Q: What does LAK give for a neutral Ge self-interstitial in Ge3N4 (space group I-43d) (in the germanium-rich limit, using a cell of 28 atoms) (remark: doubtful: it includes the strain energy of another functional's geometry)?
A: The E_f is 8.56 eV.

Q: What does LDA give for the neutral O vacancy (site 2 of 4) in ordered Sn0.25Ge0.25Si0.5O2 (space group C2) (24-atom simulation cell, with respect to the elemental phases)?
A: The E_f is 3.65 eV.